DFT results

DFT-LDA run on Ta8AlGaGe2 [P422], +2.4% biaxial strain in the (001) plane, other dimensions held finished: density of states within about 0.4 eV of the Fermi level = 0.644 states/eV per atom
HSE run on Y6Zn3AlGa2 [Immm] finished: density of states within about 0.4 eV of the Fermi level = 0.472 states/eV per atom
GGA-PBEsol run on Ag3SbO4 [P-43n, no. 218] finished: density of states within about 0.4 eV of the Fermi level = 0.400 states/eV per atom, highest zone-centre vibration of the computed cell = 618.4 cm⁻¹
HSE06+D3(BJ) run on AgAs2F12 [P-1, no. 2] finished: density of states within about 0.4 eV of the Fermi level = 0.159 states/eV per atom
HSE run on Mn6GaSn2Si3 [Cmmm, no. 65], P = 16 GPa (remark: doubtful: the cell isn't fully relaxed) finished: density of states within about 0.4 eV of the Fermi level = 0.356 states/eV per atom, spin polarisation near the Fermi level = -41.83 %, largest spin moment on one atom = 2.975 μB
PBEsol+SOC run on Fe2IrAl3 [P4/mmm] finished: density of states within about 0.4 eV of the Fermi level = 0.769 states/eV per atom, largest spin moment on one atom = 0.582 μB, largest orbital moment on one atom, in size = 0.043 μB
AM05 run on CrTiTaC3 [Imm2, no. 44] finished: density of states within about 0.4 eV of the Fermi level = 0.521 states/eV per atom, spin polarisation near the Fermi level = 35.60 %, largest spin moment on one atom = 1.678 μB
HSE run on ZrPdAg [I4mm] finished: density of states within about 0.4 eV of the Fermi level = 0.329 states/eV per atom